Computed values

DFT (r2SCAN) predicts that a Cᵢ center in monoclinic hafnium oxide (space group P2₁/c) (defect charge of +4) (remark: such values missed their lab check) has an O 1s binding energy shift from the defect-free crystal in the initial-state approximation, for one atom 2.9 Å from the defect centre (highest value of 3 site types at this distance) of 0.79 eV, an initial-state O 1s ΔBE referenced to the defect-free host (1 atom, distance to defect center 3.2 Å, algebraic minimum over 2 nonequivalent sites at that distance) of 0.78 eV, an initial-state ΔEB(O 1s) w.r.t. perfect crystal (one atom at r = 3.2 Å from defect center, higher-valued of 2 site types at this r) of 0.92 eV, an initial-state O 1s ΔBE referenced to the defect-free host (1 atom, distance to defect center 3.3 Å, algebraic minimum over 2 nonequivalent sites at that distance) of 0.72 eV, an initial-state ΔEB(O 1s) w.r.t. perfect crystal (one atom at r = 3.3 Å from defect center, higher-valued of 2 site types at this r) of 0.88 eV and a ΔEB(O 1s) w.r.t. perfect bulk (initial-state approx., 1 atom, 3.6 Å from defect center) of 1.03 eV. DFT (r2SCAN) gives the S_O-Hᵢ complex in quartz (silica) (space group P3₂21) (defect charge of -1) (remark: such values missed their lab check) a ΔEB(O 1s) w.r.t. perfect bulk (initial-state approx., 1 atom, 4.5 Å from defect center) of -1.05 eV and a ΔEB(O 1s) w.r.t. perfect bulk (initial-state approx., 1 atom, 4.7 Å from defect center) of -0.63 eV.